Calculated properties

| crystal | symmetry | case | observed | method | remark | result |
|---|---|---|---|---|---|---|
| Al4AsSb3 on AlGa3Sb4 at +0.6% strain, anion first | - | - | - | VASP (LAK) | positive if it keeps its carrier in the second material | valence band offset 0.418 eV; conduction band offset -0.0711 eV |
| NV⁻ center in 3C-SiC with three side Sn atoms under (−2, −2, 0)% strain | - | - | - | Our DFT code (PBE) | - | zero-phonon line 1.525 eV; Huang-Rhys factor S 2.84; Stark dipole along z 2.14 D |
| Al6Ga30N36:C | - | - | - | HSE06 multiphonon capture (equal parabolas, linear coupling) plus radiative capture | - | log10 of the hole capture coefficient -6.74 cm³/s |
| Tb3Ni4Cd2 | Immm, orthorhombic | (0 0 1) face | - | learned potential, on a structure that it relaxed and DFT didn't | - | adsorption energy of H by a learned potential, on a structure that it relaxed and DFT didn't -0.12 eV; adsorption energy of CH3 by a learned potential, on a structure that it relaxed and DFT didn't 1.07 eV; adsorption energy of H less that of CH3 by a learned potential, on a structure that it relaxed and DFT didn't -1.19 eV |
| ThRh3B | Pm-3m | - | - | r2SCAN meta-GGA | - | volume 15.4 Å³/atom |
| TiN/HfO2 (2.75 nm)/SiO2 (0.4 nm) stack with 1 Sc in the cap plane, 3 vacancies in the oxygen plane and 4 vacancies in the contact plane | - | - | - | drift-diffusion with the PBEsol/HSE06 barrier | - | threshold voltage 0.0437 V; channel charge 11.4 10¹²/cm² |
| Nb3CuPb | P4/nmm | - | - | r2SCAN meta-GGA | - | net magnetic moment 0.00 μB/atom |
| cubic GaN, doped with 10^15.2 cm⁻³ Be, grown at 800 °C with anion share 1 and 10^0 bar of hydrogen, annealed at 800 °C | - | - | - | VASP (PBEsol with hybrid band edges) | hydrogen from H2 or its compound with the anion, whichever gives it the lower chemical potential | acceptor level 0.127 eV |
| ZrO2: monoclinic ZrO2 with 2 Al and 1 O added, and 2 Zr removed, in charge state −1, structure 4ced53 | - | - | - | Our DFT code (PBEsol) | - | energy from the start -1.02 eV |
| BaZnSi | P63/mmc | - | - | GGA-PBE | - | net magnetic moment 0.00 μB/atom |
| hafnium disulfide (HfS2) | P6_3mc, hexagonal | - | HfS2 (P-3m1): density 6.03 g/cm³ | r2SCAN+D4 | - | density 5.83 g/cm³; energy above competing phases -88 meV/atom |
| ZrOSe | P4/nmm | (001) surface | - | the study of adsorption in HSE06+D4 (starting from r2SCAN's structures) | - | adsorption energy of CO by HSE06+D4 -0.61 eV |
| thallium iodide (TlI) | I4/mmm, tetragonal | - | TlI (Cmcm): cohesive energy 2.1 eV per atom; TlI (β): density 7.3 g/cm³ | r2SCAN+rVV10 | - | density 4.01 g/cm³; energy above competing phases 277 meV/atom; cohesive energy 2.35 eV/atom |
| AlN (wurtzite, doping 1E+16 cm⁻³, layer thickness 7 µm) | - | - | - | GGA-PBEsol | - | energy above the binaries 0.0 meV per atom |
| Na4BaSrO4 | P-3m1, trigonal | - | - | r2SCAN meta-GGA | - | volume 15.9 Å³/atom |
| CeFe2Si2 | I4/mmm, tetragonal | spin-unpolarized | - | r2SCAN meta-GGA | - | formation energy -0.46 eV/atom |
| Nb4N5 | I4/m, tetragonal | (1 3 0) face | - | r2SCAN meta-GGA | - | work function 3.33 eV |
| RhOF | P213 | - | - | r2SCAN meta-GGA | - | net magnetic moment 0.00 μB/atom |
| Zn3SbI3 | R3m, rhombohedral | - | - | HSE06 hybrid DFT | - | calculated least direct gap 2.08 eV |
| L12 Pt3Pb | Pm-3m | (111) surface | - | PET-MAD (on structures that it relaxed, not DFT) | - | barrier to splitting gaseous H2S by a learned potential, which relaxed the structures 0.00 eV; barrier to splitting adsorbed H2S by a learned potential, which relaxed the structures 0.03 eV |
| Th2ZnAs2O2 | P-4m2 | - | - | r2SCAN meta-GGA | - | volume 19.2 Å³/atom |
| defect chalcopyrite cadmium gallium selenide | I-4, tetragonal | - | band gap 2.43 eV (defect chalcopyrite, 298 K) | HSE06 hybrid DFT | - | calculated band gap 2.28 eV |
| GaAs grown in a hydrogen ambient (10^−1 bar, 850 °C, anion share 0.5) with Zn at a doping level of 10^19 cm⁻³ and given a post-growth anneal at 450 °C | - | - | - | HSE (33% exact exchange) defect energies with PBEsol corrections in mass action | - | log10 of the holes per cm³ 19.00 |
| ScZr2W6 | P-3m1 | - | - | r2SCAN meta-GGA | - | formation energy -0.06 eV/atom |